Calculated properties

crystal, symmetry, system, functional, remark, magnetic moment per atom [Bohr magnetons per atom]
H2CoO2, P-3m1, -, r2SCAN+rVV10, -, 0.60
ordered Sr3Mg0.5Cd0.5IrO6, R32, -, HSE06, -, 0.09
HfVS4, P2/m, -, PBE+D3(BJ), -, 0.17
Hf2VSe6, -, nanosheet, PBEsol, -, 0.13
CoC2N2S2, C2/m, "nanosheet, 2L", r2SCAN+rVV10, -, 0.14
Na2CuF4, P21/c, "(010) slab, d_slab = 9.2 Å", PBEsol, -, 0.14
TiMn2Sn, Ama2, "(100) slab, d_slab = 4.4 Å", PW91, doubtful, 1.14
VO2, -, "(100)-oriented film, ca. 11 Å thick", RPBE, -, 0.33